## layered hexagonal (held flat) AlN with Mg on 16.7% of the cation sites and Hf on 16.7% of the cation sites, clamped to the wurtzite phase's (0001) plane at 0% biaxial strain, one quasi-random Al32Mg8Hf8N48 cell
LDA results
remark: not checked against measurements
relative energy with respect to the wurtzite film: 220.5 meV per formula unit

## GaN, layered hexagonal, buckling suppressed by constraint, cation-site dopants Ca (8.33%) and Zr (8.33%), epitaxially strained to the (0001) plane of the wurtzite phase at 0% biaxial strain, single Ga₄₀Ca₄Zr₄N₄₈ SQS
PBEsol results
remark: not checked against measurements
relative energy with respect to the wurtzite film: 409.7 meV per formula unit